According to HSE12s, HfPt [No. 11] has a calculated energy gap of 0.00 eV.

According to r²SCAN, TiGe₃C₄ [No. 156] (at the lattice parameters of TiSi₃C₄) has a calculated energy gap of 0.89 eV.